{"compound": "Ti₃ZrC₄", "space_group": "P-6m2", "method": "PET-MAD-S 1.6 (machine-learned potential)", "volume [Å³/atom]": 11}
{"compound": "CuAgZnSnS4", "space_group": "I-4", "method": "PET-OMAD-S (machine-learned potential)", "volume [Å³/atom]": 21}